DFT results

Crystal  System  Method  Bader charge of the reacting In atom at the transition state [e]  Bader charge of the reacting P atom at the transition state [e]  Bader charge of the reacting As atom at the transition state [e]  Bader charge of the reacting H atom at the transition state [e]
bare A face of InP(111) reconstructed with 2×2 periodicity  reaction AsH2C(CH3)3(g) → AsHC(CH3)3* + H* (dissociative adsorption; AsHC(CH3)3 goes to the In atom and H to the P atom) at two bonded surface atoms (bare In and bare P), cell cross-section 1.80 nm² parallel to the surface  r2SCAN+rVV10  0.86  -0.73  0.30  0.01